DFT results

At the DFT (r2SCAN) level, AlSi3C3N (R3m, #160) shows a V/N of 10.4 Å3/atom.